DFT results

At the LAK on r2SCAN geometries level, an O atom (bonded to 2 In and 1 Ga at 1.83 to 2.11 Å) in amorphous InGaZnO₄ generated with a cooling rate of 3 K/ps (pristine, quenched model 1) (remark: such values missed their lab check; a learned potential made the glass) shows a quadrupole coupling C_Q of ¹⁷O of 5.07 MHz.

According to r²SCAN, an O atom (bonded to 1 Ga and 3 Zn; 2.86 Å from the defect) at an O vacancy (charge +2; the missing O was bonded to 1 In, 1 Ga and 1 Zn; nearest metals Zn at 2.1 Å, Ga at 2.7 Å, In at 2.9 Å, Zn at 3.4 Å and Ga at 3.5 Å) in amorphous In-Ga-Zn-O (In:Ga:Zn = 1:2:1) (remark: such values missed their lab check; a learned potential made the glass; includes a lasting rearrangement of the glass; the sign means little, as η is near 1) has a quadrupole coupling C_Q of ¹⁷O of -0.87 MHz and a field-gradient asymmetry η of 1.

At the HSE06 on r2SCAN geometries level, an O atom (bonded to 3 In; 2.93 Å from the defect) at interstitial H (charge +1; as a hydroxyl; nearest metals Zn at 2.5 Å, In at 2.6 Å, Ga at 2.6 Å, In at 2.7 Å and In at 3.0 Å) in amorphous In-Ga-Zn-O (In:Ga:Zn = 4:1:1) (remark: such values missed their lab check; a learned potential made the glass) shows a quadrupole coupling C_Q of ¹⁷O of 5.11 MHz.